First-principles data

When Tl2TiO3 (C2/c) is calculated with r²SCAN+U, the calculated smallest direct gap is 2.34 eV and the calculated Eg^SOC is 2.11 eV.
When irarsite (IrAsS) (P213) is calculated with HSE, the calculated smallest direct gap is 2.91 eV and the calculated Eg^SOC is 2.34 eV.